DFT results

rev-vdW-DF2 predicts that the reaction Co(tmeda)(C2H4)* → Co(tmeda)* + C2H4* on Co(0001) (tmeda: tetramethylethylenediamine) has a Co-C bond length in the transition state (breaking bond) of 2.49 Å, an abs(ν$_{imag}$) at the TS, rigid slab of 53 1/cm, a Bader charge on the adsorbate in the transition state (net) of 0.01 e and a ZPVE correction to the forward barrier height of -0.01 eV.

rev-vdW-DF2 gives the reaction CoCp(CO)2* → Co(CO)2* + (Cp)* on Co/Si-terminated CoSi(100) precovered with 6.4 Cl per nm² (in-plane cell area 1.56 nm²) (remark: the surface itself rearranges; the layer rearranges into a higher form than its reference, and a lower one may exist; DFT didn't follow the whole path) a Co-C bond length in the transition state (breaking bond) of 2.56 Å, an abs(ν$_{imag}$) at the TS, rigid slab of 74 1/cm, a Bader charge on the adsorbate in the transition state (net) of -0.52 e and a ZPVE correction to the forward barrier height of -0.08 eV.